BEEF-vdW on rev-vdW-DF2 geometries predicts that an ordered monolayer of the thiol C8H18S (R-SH → RS* + ½ H2, R = octyl) on bare Al(111) (4.15 molecules per nm², 2 per cell) (remark: not checked against measurements) has a work function of the uncoated surface of 4.27 eV.